DFT results

Crystal; System; Method; Remark; Stable charge with the Fermi level at the VBM of amorphous In3GaZn2O8 [e]; Stable charge with the Fermi level at the CBM of amorphous In3GaZn2O8 [e]
oxygen interstitial near the heterointerface of an amorphous Al2O3 film on amorphous In3GaZn2O8; d = 1.5 Å from interface 2 into a-Al2O3, bonding: 2 O (q = +2), 2 Al + 1 Ga (q = -2); r2SCAN meta-GGA; "one site in one model; shallow levels aren't counted; the defect moves or rebonds away from this site; its depth differs with its charge"; 1; -2